Simulation summary

HSE06 hybrid DFT predicts that Rb2TiO3 (space group Cmcm) has a calculated electronic band gap of 5.23 eV.
r2SCAN meta-GGA predicts that ZrNiGa (space group P-62m) has a calculated electronic band gap of 0.00 eV.